Calculations on TiN [Fm-3m, cubic] (shear plane (110), shear direction [1-10], remaining stresses zero) with PBEsol yield a τ_true(γ = 1.4%) of 3.71 GPa, a τ_true(γ = 3.5%) of 9.02 GPa, a τ_true(γ = 7%) of 17.2 GPa and a τ_true(γ = 10.5%) of 24.5 GPa.
With PBEsol, we obtain for ordered C-for-Al substitution (1 per 8 Al sites) in AlN [P63mc, hexagonal] (wurtzite-type, uncharged Al7CN8 cell in space group P3m1, under pure shear stress along [-12-10] on (10-10), remaining stresses relaxed) a τ_true(γ = 19.8%) of 16.2 GPa, a τ_true(γ = 21%) of 16.0 GPa, a τ_true(γ = 21.9%) of 15.7 GPa, a τ_true(γ = 22.8%) of 15.1 GPa and a τ_true(γ = 24.5%) of 11.3 GPa.
With r2SCAN, we obtain for Ni [Fm-3m] (in shear on (001) along [100], other stresses relaxed) a τ_true(γ = 1.4%) of 2.08 GPa, a τ_true(γ = 3.5%) of 5.05 GPa, a τ_true(γ = 7%) of 9.12 GPa, a τ_true(γ = 10.5%) of 11.5 GPa, a τ_true(γ = 12.2%) of 11.9 GPa and a τ_true(γ = 14%) of 11.8 GPa.
With PBEsol, we obtain for Cu [Fm-3m, cubic] (shear plane (111), shear direction [-1-12], remaining stresses zero) a τ_true(γ = 1.4%) of 0.58 GPa, a τ_true(γ = 3.5%) of 1.57 GPa, a τ_true(γ = 7%) of 3.44 GPa and a τ_true(γ = 10.5%) of 5.44 GPa.
Calculations on an ordered alloy with C on 1 of 32 Si sites in Si [Fd-3m] (neutral Si31C cell of symmetry I-43m, in shear on (111) along [11-2], other stresses relaxed) with r2SCAN yield a τ_true(γ = 1.4%) of 0.87 GPa, a τ_true(γ = 3.5%) of 2.11 GPa, a τ_true(γ = 7%) of 4.00 GPa, a τ_true(γ = 10.5%) of 5.54 GPa, a τ_true(γ = 14%) of 6.76 GPa and a τ_true(γ = 17.5%) of 7.57 GPa.
With PBEsol, we obtain for Mo [Im-3m] (under a constant hydrostatic pressure of 8 GPa, in shear on (112) along [-1-11], other stresses relaxed, stress and strain counted from the hydrostatic state) a τ_true(γ = 1.4%) of 2.16 GPa, a τ_true(γ = 3.5%) of 5.23 GPa, a τ_true(γ = 7%) of 9.87 GPa, a τ_true(γ = 10.5%) of 13.9 GPa, a τ_true(γ = 14%) of 16.5 GPa and a τ_true(γ = 17.5%) of 17.5 GPa.
Calculations on Al [Fm-3m] (under a constant hydrostatic pressure of 8 GPa, in shear on (111) along [11-2], other stresses relaxed, stress and strain counted from the hydrostatic state) with RPBE (remark: past the first instability in r2SCAN) yield a τ_true(γ = 17.5%) of 4.29 GPa, a τ_true(γ = 19%) of 4.34 GPa, a τ_true(γ = 21%) of 4.26 GPa and a τ_true(γ = 24.5%) of 3.78 GPa.
Calculations on ZnO [P63mc, hexagonal] (wurtzite, (11-20)[0001] shear, all other stress components relaxed) with RPBE (remark: past the first instability in r2SCAN) yield a τ_true(γ = 28%) of 9.95 GPa, a τ_true(γ = 31.5%) of 10.7 GPa, a τ_true(γ = 35%) of 10.5 GPa and a τ_true(γ = 38.5%) of 3.36 GPa.
With RPBE, we obtain for C [Fd-3m, cubic] (shear plane (001), shear direction [100], remaining stresses zero) a τ_true(γ = 1.4%) of 7.63 GPa, a τ_true(γ = 3.5%) of 19.0 GPa, a τ_true(γ = 7%) of 37.6 GPa, a τ_true(γ = 10.5%) of 55.3 GPa, a τ_true(γ = 14%) of 71.8 GPa and a τ_true(γ = 17.5%) of 86.7 GPa.
Calculations on ZrB2 [P6/mmm, hexagonal] (AlB2 structure, sheared on the (10-11) plane in the [-12-10] direction, all other stresses zero) with r2SCAN yield a τ_true(γ = 21%) of 42.3 GPa, a τ_true(γ = 24.5%) of 45.2 GPa, a τ_true(γ = 26.9%) of 46.4 GPa, a τ_true(γ = 28%) of 46.9 GPa, a τ_true(γ = 28.9%) of 45.8 GPa and a τ_true(γ = 29.3%) of 44.0 GPa.
With RPBE, we obtain for WSi2 [I4/mmm, tetragonal] (C11b, [110](001) shear, all other σ_ij = 0) a τ_true(γ = 1.4%) of 2.75 GPa, a τ_true(γ = 3.5%) of 6.83 GPa, a τ_true(γ = 7%) of 13.2 GPa, a τ_true(γ = 10.5%) of 19.0 GPa, a τ_true(γ = 14%) of 24.3 GPa and a τ_true(γ = 17.5%) of 28.6 GPa.
With RPBE, we obtain for NiAl [Pm-3m] (in shear on (112) along [-1-11], other stresses relaxed) a τ_true(γ = 42%) of 7.25 GPa and a τ_true(γ = 45.5%) of 7.17 GPa.